DFT results

| formula | symmetry | system | functional | remark | result |
|---|---|---|---|---|---|
| Mo2 Re2 S1 Se7 | P3m1, #156 | under an applied pressure of 6 GPa | rev-vdW-DF2 | - | electronic DOS in a window of about ±0.4 eV centered on the Fermi energy 0.492 states/eV per atom |
| Co2 I1 P1 | P-6m2, #187 | - | PW91 | - | E_f 0.0 eV atom⁻¹ |
| Al1 N2 Sc1 | P3m1, #156 | under an applied pressure of 10 GPa | PBE | - | directionally averaged hole effective mass (harmonic mean) 0.408 m_0 |
| Ag3 Ba2 La1 O7 | Pmmm, #47 | - | MACE-MPA-0 (machine-learned potential) | without LO-TO splitting | highest optical phonon frequency at Γ 596 cm^-1 |